Q: What does GGA-PBE give for rhombohedral BiGaO₃ (R-3)?
A: The calculated minimum direct band gap is 3.093 eV.

Task: estimate the PBEsol0 result for cubic potassium metaniobate.
Answer: calculated minimum direct band gap 3.938 eV

Task: estimate the PBE+U result for monoclinic Fe₂Ga₂SiO₈ (C2/m).
Answer: magnetization M 0.00 Bohr magnetons per atom

Q: What does GGA-PBE give for Al4P2AsSb (R3m)?
A: The hole conductivity effective mass (directional harmonic mean) is 0.273 m₀.

Task: estimate the GW (G0W0 from PBEsol) result for MgO (magnesium monoxide).
Answer: calculated band-gap energy 7.24 eV
As measured, MgO (Fm-3m) has a band gap of 7.7 eV (rock salt).

Task: estimate the r²SCAN result for tetragonal Zn₆STe₅ (P-4m2).
Answer: a-axis lattice constant 4.247 Å, lattice parameter c 17.89 Å, density ρ 5.468 g/cm³ and ⟨dNN⟩ 2.580 Å

Q: What does r²SCAN give for monoclinic ZrTi₆PtSi₈ (Pm) (P = 5 GPa)?
A: The d_max from Pt to its first coordination shell is 2.811 Å and the volumetric strain is -3.171 %.

Q: What does GW (G0W0 from LDA) give for 3C-carborundum ((001) biaxial strain, ε = +1%)?
A: The calculated minimum direct band gap is 5.634 eV.
Experiment gives unstrained SiC (3C, F-43m) a smallest direct gap of 6.0 eV (298 K).

Q: What does MACE-MPA-0 (machine-learned potential) give for tetragonal La₂CoSiO₆ (P4/mmm) (remark: without LO-TO splitting)?
A: The highest Γ-point phonon frequency is 797 cm^-1.

Task: estimate the GGA-PBE result for GeSi3O8 (P3).
Answer: electron band mass 0.64 m₀

Task: estimate the LDA result for orthorhombic I (elemental iodine) (Fmmm).
Answer: mean density of states in a window of roughly ±0.4 eV centred on EF 0.541 states/eV per atom

Q: What does GGA-PBEsol give for trigonal In₂GaTe₂Se (P3m1) ((0001) biaxial strain, ε = -1.5%)?
A: The volume per atom is 25.9 Å^3/atom.